When water attack on a SiF3-CH2Si(OH)3 cluster representing SiC or SiCO with Si–C bond rupture in aqueous medium (3 additional explicit water molecules, pure water, associative mechanism) is calculated with PBE0-D3(BJ)/SMD//B3LYP-D4 (remark: this method missed its lab check; no saddle was found, so a constrained structure stands in for it), the Gibbs free energy change at 25 °C from the separated reactants to transition state 1 (Si-O bond-forming step) is 21.2 kJ mol⁻¹.